crystal  system  theory  remark  isotropic ²⁹Si hyperfine coupling a [MHz]  axial ²⁹Si hyperfine coupling b (A∥ = a + 2b) [MHz]
diamond cubic Si  complex formed by a B substitutional and an Al substitutional, charge -1, spin 1/2, about C3v symmetry, nucleus: Si with 1 B at 2.04 Å and 3 Si at 2.39 to 2.40 Å, 2.04 Å from the atom with the most spin, mean of 3 alike  PBEsol on HSE06 geometries  probably depends on the cell's size; rough, as it's sensitive to the k-mesh; the isotropic part lacks core polarization  4.75  -1.48